Computed values

| compound | symmetry | case | method | result |
|---|---|---|---|---|
| orthorhombic Ba2Ge2Se5 | Pnma, No. 62 | T = 600 K | r²SCAN+rVV10 | κ_L ∥ a (within one 100 nm grain) 0.51 W/m·K; phonon thermal conductivity in the b direction inside one 100 nm grain 0.47 W/m·K; κ_L along c in a single 100 nm grain 0.49 W/m·K |
| orthorhombic BiCuZrS4 | Imma, No. 74 | electrons in the conduction band | HSE06 + spin-orbit coupling | thermopower at 600 K for a doping level of 1e+18 cm⁻³ -513 μV K⁻¹; thermopower at 600 K for a doping level of 1e+19 cm⁻³ -320 μV K⁻¹; thermopower at 600 K for a doping level of 1e+20 cm⁻³ -160 μV K⁻¹; thermopower at 600 K for a doping level of 1e+21 cm⁻³ -46 μV K⁻¹ |
| rhombohedral La3YS6 | R-3, No. 148 | holes | r²SCAN + spin-orbit coupling | thermopower at 600 K for a doping level of 1e+18 cm⁻³ 731 μV K⁻¹; thermopower at 600 K for a doping level of 1e+19 cm⁻³ 533 μV K⁻¹; thermopower at 600 K for a doping level of 1e+20 cm⁻³ 337 μV K⁻¹; thermopower at 600 K for a doping level of 1e+21 cm⁻³ 154 μV K⁻¹ |
| rhombohedral HfNI | R-3m, No. 166 | - | HSE06 + spin-orbit coupling | undoped thermopower S at 900 K with relaxation time inversely proportional to the DOS 515 μV K⁻¹ |
| langasite-type Ba3Zn3(TeO6)(PO4)2 | - | holes | HSE06 + spin-orbit coupling | thermopower at 300 K for a doping level of 1e+18 cm⁻³ 708 μV K⁻¹; thermopower at 300 K for a doping level of 1e+19 cm⁻³ 510 μV K⁻¹; thermopower at 300 K for a doping level of 1e+20 cm⁻³ 312 μV K⁻¹; thermopower at 300 K for a doping level of 1e+21 cm⁻³ 119 μV K⁻¹ |
| CaAgSb | P63mc | - | r²SCAN+rVV10 | highest lattice vibrational frequency 223 cm⁻¹; mean phonon frequency 121 cm⁻¹; Θ_D from the first moment of the phonon DOS 231 K; largest phonon band gap 0 cm⁻¹; ZPE 22.4 meV atom⁻¹; mass-specific isochoric heat capacity at 298 K 0.268 J g⁻¹ K⁻¹ |
| monoclinic AgZn(SO4)2 | C2/m, No. 12 | - | HSE06 | high-frequency relative permittivity 3.64; index of refraction (n) 1.91; birefringence 0.354; reflectivity below the band gap 0.097; electronic polarizability 16.4 Å³ per formula unit |
| Tb3Au3Sb4 | I-43d | - | r2SCAN | maximum polar LO phonon wavenumber 165 cm⁻¹ |